First-principles data

According to r2SCAN, Y2Pd3AuGa4 (space group P-4m2) has a resistivity times mean free path along worst axis of 19.3 ×10⁻¹⁶ Ω m². According to r²SCAN+U, tetragonal chromium rhodium tantalum oxide (CrRhTaO$_6$) (space group P4$_2$nm, No. 102) has a resistivity times mean free path along worst axis of 601 ×10⁻¹⁶ Ω m² and a spin polarisation of current of 100 %. According to r2SCAN, hexagonal intermetallic YZrRu (space group P$\bar{6}$2m, No. 189) has a resistivity times mean free path along worst axis of 22.6 ×10⁻¹⁶ Ω m². At the r2SCAN level, monoclinic intermetallic Sc$_3$Pt$_4$Al$_7$ (space group C2/m, No. 12) shows a resistivity times mean free path along worst axis of 38.6 ×10⁻¹⁶ Ω m². At the r2SCAN level, tetragonal intermetallic Y$_3$Ru$_2$Rh (space group P4/mmm, No. 123) shows a resistivity times mean free path along worst axis of 13.0 ×10⁻¹⁶ Ω m². According to r2SCAN, monoclinic intermetallic La$_4$IrPd$_2$ (space group C2/m, No. 12) has a resistivity times mean free path along worst axis of 29.0 ×10⁻¹⁶ Ω m². At the r2SCAN level, tetragonal intermetallic Mg$_2$IrAu (space group P4/mmm, No. 123) shows a resistivity times mean free path along worst axis of 35.1 ×10⁻¹⁶ Ω m². At the r2SCAN level, monoclinic intermetallic LaAg$_3$Ga$_3$ (space group P2$_1$/m, No. 11) shows a resistivity times mean free path along worst axis of 33.7 ×10⁻¹⁶ Ω m². According to r2SCAN, tetragonal scandium gallium germanide (Sc$_5$GaGe$_2$) (space group I4/mcm, No. 140) has a resistivity times mean free path along worst axis of 43.8 ×10⁻¹⁶ Ω m². According to r2SCAN, trigonal Mn$_4$Ge$_2$CN (space group P$\bar{3}$m1, No. 164) has a resistivity times mean free path along worst axis of 25.7 ×10⁻¹⁶ Ω m². According to r2SCAN, tetragonal strontium palladium zinc arsenide (Sr$_2$Pd$_4$ZnAs$_3$) (space group P$\bar{4}$m2, No. 115) has a resistivity times mean free path along worst axis of 29.3 ×10⁻¹⁶ Ω m². At the r2SCAN level, monoclinic intermetallic Ti$_4$Fe$_2$Ga$_5$ (space group P2/m, No. 10) shows a resistivity times mean free path along worst axis of 30.0 ×10⁻¹⁶ Ω m² and a spin polarisation of current of 25 %. At the r2SCAN level, Rh5IrPd2 (space group I4/mmm) shows a resistivity times mean free path along worst axis of 6.46 ×10⁻¹⁶ Ω m². At the r2SCAN level, monoclinic intermetallic Nb$_2$NiRh$_2$ (space group C2/m, No. 12) shows a resistivity times mean free path along worst axis of 11.6 ×10⁻¹⁶ Ω m². According to r2SCAN, Y3Mg3CuZnGa (space group P-6) has a resistivity times mean free path along worst axis of 26.7 ×10⁻¹⁶ Ω m². At the r2SCAN level, hexagonal intermetallic Y$_6$NiSn$_2$ (space group P$\bar{6}$2m, No. 189) shows a resistivity times mean free path along worst axis of 80.1 ×10⁻¹⁶ Ω m² and a spin polarisation of current of 14 %. At the r2SCAN level, orthorhombic intermetallic Pt$_2$Cu$_5$Al (space group Pbam, No. 55) shows a resistivity times mean free path along worst axis of 15.0 ×10⁻¹⁶ Ω m². According to r²SCAN+rVV10, tetragonal SrGeP (space group P4/nmm, No. 129) has a resistivity times mean free path along worst axis of 42.7 ×10⁻¹⁶ Ω m². According to r2SCAN, orthorhombic intermetallic NbVMo$_6$ (space group Amm2, No. 38) has a resistivity times mean free path along worst axis of 8.68 ×10⁻¹⁶ Ω m². According to r²SCAN+rVV10, orthorhombic NiNb$_2$SeS$_4$ (space group Cmcm, No. 63) has a resistivity times mean free path along worst axis of 910 ×10⁻¹⁶ Ω m². At the r2SCAN level, tetragonal intermetallic BaAg$_6$Zn$_2$ (space group P4/mmm, No. 123) shows a resistivity times mean free path along worst axis of 15.6 ×10⁻¹⁶ Ω m². According to r2SCAN, monoclinic intermetallic Ag$_7$Zn$_2$Ga$_3$ (space group P2/m, No. 10) has a resistivity times mean free path along worst axis of 14.4 ×10⁻¹⁶ Ω m². At the r2SCAN level, tetragonal magnesium antimonide (Mg$_8$Sb) (space group I4/mmm, No. 139) shows a resistivity times mean free path along worst axis of 13.9 ×10⁻¹⁶ Ω m². According to r2SCAN, tetragonal zirconium titanium silver oxide (Zr$_2$TiAgO) (space group P4/mmm, No. 123) has a resistivity times mean free path along worst axis of 23.8 ×10⁻¹⁶ Ω m².